[rev-vdW-DF2] the reaction CH3NC(CH3)NCH2* → CH3NC(CH3)NCH* + H* on Ni(111): C-H bond length in the transition state (breaking bond) = 1.62 Å, transition-state imaginary-mode wavenumber with immobile slab atoms, sign dropped = 865 cm-1, q_Bader(ads) at the TS = -0.55 e, E_ZPE(TS) − E_ZPE(IS) = -0.15 eV
[rev-vdW-DF2] reaction between adsorbed Ir(acac)3 and one O adatom that leaves Ir(CH3C(O)CC(CH3)O)(acac)2 and OH bound to Ir(211), acac: acetylacetonate: C-H bond length in the transition state (breaking bond) = 1.44 Å, forming H-O bond distance at the TS = 1.17 Å, transition-state imaginary-mode wavenumber with immobile slab atoms, sign dropped = 1127 cm-1, q_Bader(ads) at the TS = -0.56 e, E_ZPE(TS) − E_ZPE(IS) = -0.15 eV
[rev-vdW-DF2] dissociation of CH2CHCHC* into CHCHCHC* and H* on Si-terminated hexagonal MoSi2(10-11) (remark: the barrier may be too low, as DFT didn't follow the whole path): C-H bond length in the transition state (breaking bond) = 1.74 Å, transition-state imaginary-mode wavenumber with immobile slab atoms, sign dropped = 685 cm-1, q_Bader(ads) at the TS = -2.69 e, E_ZPE(TS) − E_ZPE(IS) = -0.15 eV
[rev-vdW-DF2] reaction cyclo[CH2CH2CH2CH2CH]* → cyclo[CH2CH2CH2CHCH]* + H* on Al-terminated RuAl(100): C-H bond length in the transition state (breaking bond) = 1.95 Å, transition-state imaginary-mode wavenumber with immobile slab atoms, sign dropped = 326 cm-1, q_Bader(ads) at the TS = -0.89 e, E_ZPE(TS) − E_ZPE(IS) = -0.13 eV
[rev-vdW-DF2] reaction Me-amd* → CH3NC(CH2)NCH3* + H* on Si-terminated IrSi(011) (axes b < a < c), Me-amd: N,N'-dimethylacetamidinate: C-H bond length in the transition state (breaking bond) = 1.48 Å, transition-state imaginary-mode wavenumber with immobile slab atoms, sign dropped = 714 cm-1, q_Bader(ads) at the TS = -1.11 e, E_ZPE(TS) − E_ZPE(IS) = -0.21 eV
[rev-vdW-DF2] the reaction CH3NHCHCH2* → CH3NHCCH2* + H* on Ru(0001): C-H bond length in the transition state (breaking bond) = 1.52 Å, transition-state imaginary-mode wavenumber with immobile slab atoms, sign dropped = 826 cm-1, q_Bader(ads) at the TS = -0.24 e, E_ZPE(TS) − E_ZPE(IS) = -0.13 eV
[rev-vdW-DF2] cyclo[CH2CH2CH2CH2CH2]* + * → cyclo[CH2CH2CH2CH2CH]* + H* over Mo(110): C-H bond length in the transition state (breaking bond) = 1.54 Å, transition-state imaginary-mode wavenumber with immobile slab atoms, sign dropped = 811 cm-1, q_Bader(ads) at the TS = -0.39 e, E_ZPE(TS) − E_ZPE(IS) = -0.17 eV
[rev-vdW-DF2] reaction Sc(Me-amd)2* → Sc(CH3NC(CH3)NCH2)(Me-amd)* + H* on Al/Sc-terminated Al3Sc(111), Me-amd: N,N'-dimethylacetamidinate: C-H bond length in the transition state (breaking bond) = 1.79 Å, transition-state imaginary-mode wavenumber with immobile slab atoms, sign dropped = 731 cm-1, q_Bader(ads) at the TS = -0.20 e, E_ZPE(TS) − E_ZPE(IS) = -0.21 eV
[rev-vdW-DF2] reaction TiCpCl3* → Ti(cyclo[CCHCHCHCH])Cl3* + H* on Si-terminated C49-TiSi2(021) (axes a < c < b) (remark: further bonds break past the saddle): C-H bond length in the transition state (breaking bond) = 1.34 Å, transition-state imaginary-mode wavenumber with immobile slab atoms, sign dropped = 192 cm-1, q_Bader(ads) at the TS = -1.23 e, E_ZPE(TS) − E_ZPE(IS) = -0.14 eV
[rev-vdW-DF2] CH3CH2CH2CH* dissociation to CH3CH2CH2C* + H* at the (211) surface of rhodium: C-H bond length in the transition state (breaking bond) = 1.38 Å, transition-state imaginary-mode wavenumber with immobile slab atoms, sign dropped = 230 cm-1, q_Bader(ads) at the TS = -0.19 e, E_ZPE(TS) − E_ZPE(IS) = -0.11 eV
[rev-vdW-DF2] reaction CpH* → (Cp)* + H* on Al-terminated γ-TiAl(110): C-H bond length in the transition state (breaking bond) = 1.46 Å, transition-state imaginary-mode wavenumber with immobile slab atoms, sign dropped = 1171 cm-1, q_Bader(ads) at the TS = -0.59 e, E_ZPE(TS) − E_ZPE(IS) = -0.18 eV
[rev-vdW-DF2] reaction NbCp2* → Nb(cyclo[CCHCHCHCH])(Cp)* + H* on Si-terminated NbSi2(10-12): C-H bond length in the transition state (breaking bond) = 1.61 Å, transition-state imaginary-mode wavenumber with immobile slab atoms, sign dropped = 484 cm-1, q_Bader(ads) at the TS = -0.03 e, E_ZPE(TS) − E_ZPE(IS) = -0.12 eV
[rev-vdW-DF2] NiSi(111), Ni/Si-terminated: cyclo[C(CHCH3)CCHCHCH]* → cyclo[C(CCH3)CCHCHCH]* + H*: C-H bond length in the transition state (breaking bond) = 1.94 Å, transition-state imaginary-mode wavenumber with immobile slab atoms, sign dropped = 325 cm-1, q_Bader(ads) at the TS = -1.79 e, E_ZPE(TS) − E_ZPE(IS) = -0.18 eV
[rev-vdW-DF2] the reaction C2H6* → C2H5* + H* on Al/Ir-terminated IrAl(110): C-H bond length in the transition state (breaking bond) = 1.52 Å, transition-state imaginary-mode wavenumber with immobile slab atoms, sign dropped = 766 cm-1, q_Bader(ads) at the TS = -0.05 e, E_ZPE(TS) − E_ZPE(IS) = -0.10 eV
[rev-vdW-DF2] dissociation of adsorbed CH2C into adsorbed CHC and H on the Al/Co-terminated CoAl(110) surface: C-H bond length in the transition state (breaking bond) = 1.48 Å, transition-state imaginary-mode wavenumber with immobile slab atoms, sign dropped = 783 cm-1, q_Bader(ads) at the TS = -0.98 e, E_ZPE(TS) − E_ZPE(IS) = -0.16 eV
[rev-vdW-DF2] decomposition CH4* → CH3* + H* over MnP-structured RhSi (011), Si termination, axes b < a < c: C-H bond length in the transition state (breaking bond) = 1.44 Å, transition-state imaginary-mode wavenumber with immobile slab atoms, sign dropped = 1131 cm-1, q_Bader(ads) at the TS = -0.29 e, E_ZPE(TS) − E_ZPE(IS) = -0.12 eV
[rev-vdW-DF2] reaction Cu(hfac)* + O* → Cu(CF3C(O)CC(CF3)O)* + OH* on Cu(111), hfac: hexafluoroacetylacetonate: C-H bond length in the transition state (breaking bond) = 1.61 Å, forming H-O bond distance at the TS = 1.11 Å, transition-state imaginary-mode wavenumber with immobile slab atoms, sign dropped = 437 cm-1, q_Bader(ads) at the TS = -1.28 e, E_ZPE(TS) − E_ZPE(IS) = -0.18 eV
[rev-vdW-DF2] reaction acac* → CH3C(O)CC(CH3)O* + H* on Ru/Si-terminated CsCl-type RuSi(110), acac: acetylacetonate: C-H bond length in the transition state (breaking bond) = 1.61 Å, transition-state imaginary-mode wavenumber with immobile slab atoms, sign dropped = 736 cm-1, q_Bader(ads) at the TS = -0.99 e, E_ZPE(TS) − E_ZPE(IS) = -0.14 eV
[rev-vdW-DF2] reaction Ti(N(CH3)2)2* → Ti(CH3NCH2)(N(CH3)2)* + H* on N/Ti-terminated TiN(100) (remark: the barrier may be too low, as DFT didn't follow the whole path): C-H bond length in the transition state (breaking bond) = 1.50 Å, transition-state imaginary-mode wavenumber with immobile slab atoms, sign dropped = 1028 cm-1, q_Bader(ads) at the TS = -0.17 e, E_ZPE(TS) − E_ZPE(IS) = -0.14 eV
[rev-vdW-DF2] CH3CHCHC(CH3)O* → CH3CCHC(CH3)O* + H* on the Al-terminated θ-CuAl2(001) surface: C-H bond length in the transition state (breaking bond) = 1.52 Å, transition-state imaginary-mode wavenumber with immobile slab atoms, sign dropped = 945 cm-1, q_Bader(ads) at the TS = -2.64 e, E_ZPE(TS) − E_ZPE(IS) = -0.21 eV
[rev-vdW-DF2] CH3CHCH2* dissociation to CH3CCH2* + H* at the (0001) surface of cobalt: C-H bond length in the transition state (breaking bond) = 1.64 Å, transition-state imaginary-mode wavenumber with immobile slab atoms, sign dropped = 815 cm-1, q_Bader(ads) at the TS = -0.50 e, E_ZPE(TS) − E_ZPE(IS) = -0.16 eV
[rev-vdW-DF2] cyclo[CH2CH2CH2CH2CH2]* → cyclo[CH2CH2CH2CH2CH]* + H* on Ni-terminated δ-Ni2Si(100) (axes b < a < c): C-H bond length in the transition state (breaking bond) = 1.68 Å, transition-state imaginary-mode wavenumber with immobile slab atoms, sign dropped = 807 cm-1, q_Bader(ads) at the TS = -0.11 e, E_ZPE(TS) − E_ZPE(IS) = -0.14 eV